DFT results

r2SCAN+rVV10 run on W(110) with one threefold-site O atom per two top-layer W atoms (2×1 periodicity), Cl atom (bonded to 3 W of the surface) of reacted MoO2Cl2 (split into ClMoO2 (on W) and Cl (on W)), coverage = 0.88/nm2 (remark: other products may be lower) finished: min. Cl-W bond length (to surface) = 2.44 angstrom, largest Cl(adsorbate)–W(surface) bond distance = 2.73 angstrom, height above the topmost non-hydrogen atom of the adsorbate-free surface = 0.9 angstrom